DFT results

crystal, case, functional, remark, result
gaseous NbO2Br, name: bromodioxoniobium, binary-encounter-Bethe (BEB) theory on Hartree-Fock orbitals with an ωB97M-V threshold, not checked against measurements; Hartree-Fock's electronic state may differ from DFT's, σ_max (total electron-impact ionization) 10.1 Å²; electron kinetic energy at the ionisation cross-section peak (E_peak) 80 eV
gaseous InH2(NiPr2), name: (diisopropylamido)dihydridoindium, binary-encounter-Bethe (BEB) theory on Hartree-Fock orbitals with an ωB97M-V threshold, not checked against measurements, σ_max (total electron-impact ionization) 23.0 Å²; electron kinetic energy at the ionisation cross-section peak (E_peak) 76 eV
gaseous NiO(OH), name: hydroxooxonickel, binary-encounter-Bethe (BEB) theory on Hartree-Fock orbitals with an ωB97M-V threshold, not checked against measurements; its ionization threshold is unsure; Hartree-Fock's electronic state may differ from DFT's, σ_max (total electron-impact ionization) 5.92 Å²; electron kinetic energy at the ionisation cross-section peak (E_peak) 108 eV
gaseous Br2, name: bromine, binary-encounter-Bethe (BEB) theory on Hartree-Fock orbitals with an ωB97M-V threshold, not checked against measurements, σ_max (total electron-impact ionization) 8.06 Å²; electron kinetic energy at the ionisation cross-section peak (E_peak) 62 eV
gaseous Cu(acac)(CO), name: (acetylacetonato)(carbonyl)copper, binary-encounter-Bethe (BEB) theory on Hartree-Fock orbitals with an ωB97M-V threshold, not checked against measurements; Hartree-Fock's electronic state may differ from DFT's, σ_max (total electron-impact ionization) 18.3 Å²; electron kinetic energy at the ionisation cross-section peak (E_peak) 96 eV
gaseous Me2S, name: dimethyl sulfide, binary-encounter-Bethe (BEB) theory on Hartree-Fock orbitals with an ωB97M-V threshold, -, σ_max (total electron-impact ionization) 9.73 Å²
gaseous Mo(C6H6)(CO), name: (benzene)(carbonyl)molybdenum, binary-encounter-Bethe (BEB) theory on Hartree-Fock orbitals with an ωB97M-V threshold, not checked against measurements; Hartree-Fock's electronic state may differ from DFT's, σ_max (total electron-impact ionization) 22.6 Å²; electron kinetic energy at the ionisation cross-section peak (E_peak) 72 eV
gaseous GaH(NMe2), name: (dimethylamido)hydridogallium, binary-encounter-Bethe (BEB) theory on Hartree-Fock orbitals with an ωB97M-V threshold, not checked against measurements, σ_max (total electron-impact ionization) 11.3 Å²; electron kinetic energy at the ionisation cross-section peak (E_peak) 74 eV